First-principles data

Crystal; System; Functional; Remark; +2/0 CTL relative to the In0.5Ga0.5As VBM [eV]
a regular As-As bond with added 2 H near the interface of Al2O3 on As-terminated In0.5Ga0.5As(001); 1.2 Å into the In0.5Ga0.5As from interface 1, the upper As-terminated (001) face of In0.5Ga0.5As against Al2O3; TASK; "one site in one model; includes a wider rearrangement of the stack; the same calculation in HSE06 missed its lab check"; 0.23